ZnInPO [Pmc21], -0.75% uniaxial strain along [100]; CHGNet 0.3.0 (machine-learned potential) (remark: doubtful: it relaxed to a cell whose proportions differ from the given one's by over 8%); cell volume per atom 18.6 Å³ per atom
AlB2P2Sb [P3m1]; vdW-DF3-opt1; cell volume per atom 16.8 Å³ per atom
Sb₂InSn [P4/mmm, No. 123]; DFT (PBEsol); cell volume per atom 27.8 Å³ per atom
LuZnF₅ [C2/c, No. 15]; DFT (PBEsol); cell volume per atom 14.1 Å³ per atom
ZrPd2Cu [I4/mmm], -1.5% biaxial strain in the (110) plane; SevenNet-l3i5 (machine-learned potential); cell volume per atom 15.8 Å³ per atom
MgPbSn₂Te₄ [Imma, No. 74], Imma ordering, 62% unlike pairs; GAM; cell volume per atom 35.0 Å³ per atom
Ca₂Cu₂PAs [P6̄m2, No. 187]; DFT (r2SCAN); cell volume per atom 19.2 Å³ per atom
GeSi₅ [P3̄m1, No. 164]; DFT (PBEsol); cell volume per atom 20.6 Å³ per atom